DFT results

compound; space group; method; result
BaAg₅Ga₇; No. 44; r²SCAN; "imaginary dielectric function ε_2 (interband only) at 0.5 eV 96; imaginary dielectric function ε_2 (interband only) at 0.75 eV 74; imaginary dielectric function ε_2 (interband only) at 1 eV 66; imaginary dielectric function ε_2 (interband only) at 1.25 eV 52; imaginary dielectric function ε_2 (interband only) at 1.5 eV 40; imaginary dielectric function ε_2 (interband only) at 2 eV 24"
SrPtGa₃; No. 107; r²SCAN; "imaginary dielectric function ε_2 (interband only) at 0.5 eV 40; imaginary dielectric function ε_2 (interband only) at 0.75 eV 32; imaginary dielectric function ε_2 (interband only) at 1 eV 28; imaginary dielectric function ε_2 (interband only) at 1.25 eV 42; imaginary dielectric function ε_2 (interband only) at 1.5 eV 35; imaginary dielectric function ε_2 (interband only) at 2 eV 17"
CrFe; No. 67; r²SCAN; "imaginary dielectric function ε_2 (interband only) at 3 eV 25; imaginary dielectric function ε_2 (interband only) at 5 eV 8.1"
MgRh₂Ge₂; No. 11; r²SCAN; "imaginary dielectric function ε_2 (interband only) at 0.5 eV 22; imaginary dielectric function ε_2 (interband only) at 0.75 eV 24; imaginary dielectric function ε_2 (interband only) at 1 eV 24; imaginary dielectric function ε_2 (interband only) at 1.25 eV 19; imaginary dielectric function ε_2 (interband only) at 1.5 eV 16; imaginary dielectric function ε_2 (interband only) at 2 eV 14"
ScPdPtCu; F-43m; r²SCAN; "imaginary dielectric function ε_2 (interband only) at 3 eV 12; imaginary dielectric function ε_2 (interband only) at 5 eV 9.2"
Sc₃MgGa₂; No. 164; r²SCAN; "imaginary dielectric function ε_2 (interband only) at 3 eV 12; imaginary dielectric function ε_2 (interband only) at 5 eV 8.5"
Hf₃Zr₃PtBi₂; No. 189; r²SCAN; "imaginary dielectric function ε_2 (interband only) at 3 eV 13; imaginary dielectric function ε_2 (interband only) at 5 eV 10"
SmRuAsO; No. 129; r²SCAN; "imaginary dielectric function ε_2 (interband only) at 0.5 eV 2.4; imaginary dielectric function ε_2 (interband only) at 0.75 eV 4.6; imaginary dielectric function ε_2 (interband only) at 1 eV 4.6; imaginary dielectric function ε_2 (interband only) at 1.25 eV 4.7; imaginary dielectric function ε_2 (interband only) at 1.5 eV 4.1; imaginary dielectric function ε_2 (interband only) at 2 eV 15"
Ni₇Ga; No. 225; r²SCAN; "imaginary dielectric function ε_2 (interband only) at 3 eV 11; imaginary dielectric function ε_2 (interband only) at 5 eV 6.7"
TiVMo₂; No. 216; r²SCAN; "imaginary dielectric function ε_2 (interband only) at 0.5 eV 136; imaginary dielectric function ε_2 (interband only) at 0.75 eV 85; imaginary dielectric function ε_2 (interband only) at 1 eV 48; imaginary dielectric function ε_2 (interband only) at 1.25 eV 29; imaginary dielectric function ε_2 (interband only) at 1.5 eV 25; imaginary dielectric function ε_2 (interband only) at 2 eV 27"
Au₇GeBi₂; No. 115; r²SCAN; "imaginary dielectric function ε_2 (interband only) at 0.5 eV 162; imaginary dielectric function ε_2 (interband only) at 0.75 eV 107; imaginary dielectric function ε_2 (interband only) at 1 eV 67; imaginary dielectric function ε_2 (interband only) at 1.25 eV 40; imaginary dielectric function ε_2 (interband only) at 1.5 eV 30; imaginary dielectric function ε_2 (interband only) at 2 eV 20"
Pt5Sn; C2/m; r²SCAN; "imaginary dielectric function ε_2 (interband only) at 3 eV 13; imaginary dielectric function ε_2 (interband only) at 5 eV 7.1"
Sr₃Rh₂Zn; No. 167; r²SCAN; "imaginary dielectric function ε_2 (interband only) at 3 eV 7.6; imaginary dielectric function ε_2 (interband only) at 5 eV 4.0"
CeNi₃; No. 194; r²SCAN; "imaginary dielectric function ε_2 (interband only) at 0.5 eV 84; imaginary dielectric function ε_2 (interband only) at 0.75 eV 66; imaginary dielectric function ε_2 (interband only) at 1 eV 62; imaginary dielectric function ε_2 (interband only) at 1.25 eV 48; imaginary dielectric function ε_2 (interband only) at 1.5 eV 42; imaginary dielectric function ε_2 (interband only) at 2 eV 31"
Y₈PSe₃S₄; No. 166; r²SCAN; "imaginary dielectric function ε_2 (interband only) at 0.5 eV 68; imaginary dielectric function ε_2 (interband only) at 0.75 eV 41; imaginary dielectric function ε_2 (interband only) at 1 eV 21; imaginary dielectric function ε_2 (interband only) at 1.25 eV 9.4; imaginary dielectric function ε_2 (interband only) at 1.5 eV 6.0; imaginary dielectric function ε_2 (interband only) at 2 eV 3.5"
SrLaIn; No. 156; r²SCAN; "imaginary dielectric function ε_2 (interband only) at 3 eV 8.4; imaginary dielectric function ε_2 (interband only) at 5 eV 4.0"
AcAgHg; No. 187; r²SCAN; "imaginary dielectric function ε_2 (interband only) at 0.5 eV 64; imaginary dielectric function ε_2 (interband only) at 0.75 eV 61; imaginary dielectric function ε_2 (interband only) at 1 eV 40; imaginary dielectric function ε_2 (interband only) at 1.25 eV 28; imaginary dielectric function ε_2 (interband only) at 1.5 eV 23; imaginary dielectric function ε_2 (interband only) at 2 eV 12"
Ca₈Rh₂Sn; No. 12; r²SCAN; "imaginary dielectric function ε_2 (interband only) at 0.5 eV 48; imaginary dielectric function ε_2 (interband only) at 0.75 eV 28; imaginary dielectric function ε_2 (interband only) at 1 eV 19; imaginary dielectric function ε_2 (interband only) at 1.25 eV 23; imaginary dielectric function ε_2 (interband only) at 1.5 eV 17; imaginary dielectric function ε_2 (interband only) at 2 eV 13"
hexagonal Laves phase GdRu₂; -; r²SCAN; "imaginary dielectric function ε_2 (interband only) at 3 eV 20; imaginary dielectric function ε_2 (interband only) at 5 eV 8.7"
MoCrCoIr; No. 47; r²SCAN; "imaginary dielectric function ε_2 (interband only) at 3 eV 28; imaginary dielectric function ε_2 (interband only) at 5 eV 9.0"
Y₂ScAlN; No. 123; r²SCAN; "imaginary dielectric function ε_2 (interband only) at 0.5 eV 0.04; imaginary dielectric function ε_2 (interband only) at 0.75 eV 1.4; imaginary dielectric function ε_2 (interband only) at 1 eV 2.9; imaginary dielectric function ε_2 (interband only) at 1.25 eV 11; imaginary dielectric function ε_2 (interband only) at 1.5 eV 21; imaginary dielectric function ε_2 (interband only) at 2 eV 26"
Ta₂VB₆; No. 191; r²SCAN; "imaginary dielectric function ε_2 (interband only) at 3 eV 10; imaginary dielectric function ε_2 (interband only) at 5 eV 8.8"
LaYIrPd; No. 216; r²SCAN; "imaginary dielectric function ε_2 (interband only) at 0.5 eV 21; imaginary dielectric function ε_2 (interband only) at 0.75 eV 12; imaginary dielectric function ε_2 (interband only) at 1 eV 22; imaginary dielectric function ε_2 (interband only) at 1.25 eV 27; imaginary dielectric function ε_2 (interband only) at 1.5 eV 26; imaginary dielectric function ε_2 (interband only) at 2 eV 15"
V₂Co₂Zn; No. 127; r²SCAN; "imaginary dielectric function ε_2 (interband only) at 0.5 eV 75; imaginary dielectric function ε_2 (interband only) at 0.75 eV 46; imaginary dielectric function ε_2 (interband only) at 1 eV 40; imaginary dielectric function ε_2 (interband only) at 1.25 eV 38; imaginary dielectric function ε_2 (interband only) at 1.5 eV 40; imaginary dielectric function ε_2 (interband only) at 2 eV 35"